1. Si2Cl6 adsorbed on bare bixbyite-structured In2O3(111), molecular adsorption, coverage 0.56 nm⁻²: r²SCAN+rVV10 (remark: at best metastable, as a reacted form is lower in r2SCAN+rVV10) shortest bond from adsorbate Cl to surface In 2.97 Å, largest change in Si-Si bond length on adsorption 0.035 Å, largest change in Si-Cl bond length on adsorption 0.034 Å